Simulation summary

At the MEAM (force field) level, rock salt NbC (Fm$\bar{3}$m) ((001) plane strained biaxially by -2.4%) shows a strain energy of 27.31 meV atom⁻¹ and a ⟨σ$_{∥}$⟩ (tension positive) of -16.16 GPa.
At the rSCAN level, WO$_{3}$ (Pm$\bar{3}$m) ((001) plane strained biaxially by -1%) shows a strain energy of 6.839 meV atom⁻¹ and a ⟨σ$_{∥}$⟩ (tension positive) of -7.522 GPa.
According to DFT-PBEsol, PtPdNi2Ge4 (Pm) (+1% biaxial strain in the (001) plane) has a strain energy of 1.905 meV atom⁻¹ and a ⟨σ$_{∥}$⟩ (tension positive) of 2.062 GPa.
At the PBE+D3 level, SrLaGaO4 (I4mm) (+0.75% biaxial strain in the (110) plane) shows a strain energy of 1.143 meV atom⁻¹ and a ⟨σ$_{∥}$⟩ (tension positive) of 1.977 GPa.
At the SevenNet-l3i5 (machine-learned potential) level, CdHgPtGd (F$\bar{4}$3m) (ε_[111] = +1.6%, uniaxial) shows a strain energy of 0.499 meV atom⁻¹ and an applied uniaxial stress (σ > 0 for tension) of 0.410 GPa.
At the DFT-PBEsol level, AuK$_{5}$As$_{2}$ (P6$_{3}$/mmc) ((10$\bar{1}$0) plane strained biaxially by +1.6%) shows a strain energy of 1.997 meV atom⁻¹ and a ⟨σ$_{∥}$⟩ (tension positive) of 0.606 GPa.
According to MACE-MPA-0 (machine-learned potential), Sn$_{2}$Ni$_{3}$Mn$_{3}$ (Pm) (ε_[100] = -2.4%, uniaxial) has a strain energy of 3.809 meV atom⁻¹ and an applied uniaxial stress (σ > 0 for tension) of -3.718 GPa.
According to GFN1-xTB (tight binding), ordered W$_{0.5}$Mo$_{0.5}$SSe (P$\bar{6}$m2) ((0001) plane strained biaxially by +3%, remaining dimensions unchanged) (remark: doubtful: it relaxed to a cell whose proportions differ from the given one's by over 8%) has a strain energy of 19.07 meV atom⁻¹ and a ⟨σ$_{∥}$⟩ (tension positive) of 5.307 GPa.
According to PET-OMAD-S+D3(BJ) (machine-learned potential), ordered In$_{0.5}$Ga$_{1.5}$O$_{3}$ (Cm) ((001) plane strained biaxially by +1%) has a strain energy of 1.991 meV atom⁻¹ and a ⟨σ$_{∥}$⟩ (tension positive) of 2.745 GPa.
According to PBE+D3(BJ), ordered GaTe$_{0.5}$Se$_{0.5}$ (R3m) (ε_[1$\bar{1}$00] = +2.25%, uniaxial) has a strain energy of 2.936 meV atom⁻¹ and an applied uniaxial stress (σ > 0 for tension) of 1.527 GPa.
According to PET-OMat-S (machine-learned potential), a sheet of NiCoO$_{4}$ (uniaxially strained by -2% along a shortest lattice vector) has a strain energy of 3.961 meV atom⁻¹ and a σ$_{2D}$ (uniaxial, tensile positive) of -2.796 N/m.
According to DFT-PBEsol, TiMo3Co8 (P-4m2) (+2% biaxial strain in the (001) plane) (remark: doubtful) has a strain energy of 11.28 meV atom⁻¹.
According to MACE-MPA-0 (machine-learned potential), a sheet of ordered Ga$_{0.5}$Al$_{0.5}$Te (under an in-plane biaxial strain of -0.8%) has a strain energy of 1.038 meV atom⁻¹ and an avg. in-plane σ$_{2D}$ (tension > 0) of -0.570 N/m.
At the DFT (r2SCAN) level, Ba2HfRuO6 (P4/mmm) (+1.6% biaxial strain in the (001) plane, other dimensions held) (remark: not the ground state; doubtful) shows a strain energy of 7.535 meV atom⁻¹.
According to DFT-PBE, Sn$_{3}$Ge$_{4}$C (P3m1) ((10$\bar{1}$0) plane strained biaxially by -2.25%, remaining dimensions unchanged) has a strain energy of 12.79 meV atom⁻¹ and a ⟨σ$_{∥}$⟩ (tension positive) of -3.666 GPa.
At the PBE+D3(BJ) level, kesterite SnZnCu$_{2}$Se$_{4}$ (I$\bar{4}$) ((001) plane strained biaxially by -0.75%) shows a strain energy of 0.507 meV atom⁻¹ and a ⟨σ$_{∥}$⟩ (tension positive) of -0.453 GPa.
At the DFT (r2SCAN) level, MoTi$_{3}$N$_{2}$ (Imm2) ((100) plane strained biaxially by -3%) (remark: doubtful) shows a strain energy of 15.32 meV atom⁻¹.
At the DFT-PBE level, SnGeO4 (P21/c) (+1.6% biaxial strain in the (001) plane) shows a strain energy of 5.819 meV atom⁻¹ and a ⟨σ$_{∥}$⟩ (tension positive) of 5.417 GPa.
According to PET-OMAD-S+D3(BJ) (machine-learned potential), YSc4N5 (Immm) (+1.6% biaxial strain in the (001) plane, other dimensions held) has a strain energy of 9.151 meV atom⁻¹ and a ⟨σ$_{∥}$⟩ (tension positive) of 7.618 GPa.
At the MACE-MPA-0 (machine-learned potential) level, AlGa$_{2}$N$_{3}$ (Cm) ((001) plane strained biaxially by +0.75%) shows a strain energy of 1.256 meV atom⁻¹ and a ⟨σ$_{∥}$⟩ (tension positive) of 2.344 GPa.
At the PET-OMAD-S (machine-learned potential) level, SnCu$_{2}$Au (Pmmn) (+3.38% shear deformation between [001] and [010]) shows a strain energy of 1.288 meV atom⁻¹ and a τ of 0.607 GPa.
At the DFT (LDA) level, TaTiHfN$_{3}$ (P$\bar{3}$m1) ((0001) plane strained biaxially by +1.5%) (remark: doubtful) shows a strain energy of 6.918 meV atom⁻¹.
At the rigid-ion Morse (force field) level, SnTiSr$_{2}$O$_{6}$ (I4/m) (ε_[001] = +1.5%, uniaxial) (remark: doubtful) shows a strain energy of 1.661 meV atom⁻¹ and an applied uniaxial stress (σ > 0 for tension) of 2.697 GPa.
According to PET-OMat-S (machine-learned potential), ZrTiSi2 (P21/m) (-1.5% biaxial strain in the (100) plane) has a strain energy of 7.155 meV atom⁻¹ and a ⟨σ$_{∥}$⟩ (tension positive) of -4.747 GPa.
According to DFT-PBEsol, corundum-type Ta$_{2}$Mg$_{4}$O$_{9}$ ((11$\bar{2}$0) plane strained biaxially by +3%, remaining dimensions unchanged) has a strain energy of 19.02 meV atom⁻¹ and a ⟨σ$_{∥}$⟩ (tension positive) of 9.448 GPa.
According to MACE-MPA-0 (machine-learned potential), a sheet of HAlO$_{2}$ (uniaxial strain of -1.2% in the sheet plane, transverse to the shortest primitive vector) has a strain energy of 0.875 meV atom⁻¹ and a σ$_{2D}$ (uniaxial, tensile positive) of -1.766 N/m.
According to DFT-PBE, ordered Na$_{3.5}$Li$_{0.5}$B$_{2}$O$_{5}$ (P1) ((001) plane strained biaxially by +2%) has a strain energy of 1.017 meV atom⁻¹ and a ⟨σ$_{∥}$⟩ (tension positive) of 0.649 GPa.
According to PET-OMat-S (machine-learned potential), Al$_{3}$Cu$_{2}$ (P$\bar{3}$m1) ((0001) plane strained biaxially by -0.8%) has a strain energy of 1.366 meV atom⁻¹ and a ⟨σ$_{∥}$⟩ (tension positive) of -1.876 GPa.
According to EAM (force field), hexagonal Laves phase Fe$_{2}$Ti ((11$\bar{2}$0) plane strained biaxially by +2%) has a strain energy of 10.33 meV atom⁻¹ and a ⟨σ$_{∥}$⟩ (tension positive) of 6.124 GPa.
According to PET-OMat-S (machine-learned potential), Sn$_{3}$Sr$_{2}$BaO$_{6}$ (C2) ((001) plane strained biaxially by -3.6%, remaining dimensions unchanged) has a strain energy of 14.48 meV atom⁻¹ and a ⟨σ$_{∥}$⟩ (tension positive) of -3.789 GPa.
At the PBEsol+D3(BJ) level, ordered AlSeCl$_{0.5}$Br$_{0.5}$ (Pmm2) ((001) plane strained biaxially by +2.4%, remaining dimensions unchanged) shows a strain energy of 10.09 meV atom⁻¹ and a ⟨σ$_{∥}$⟩ (tension positive) of 3.260 GPa.
At the Stillinger-Weber (force field) level, ordered Cd$_{0.75}$Zn$_{0.25}$Te$_{0.5}$Se$_{0.5}$ (Pm) ((001) plane strained biaxially by -2.25%, remaining dimensions unchanged) shows a strain energy of 11.55 meV atom⁻¹ and a ⟨σ$_{∥}$⟩ (tension positive) of -2.913 GPa.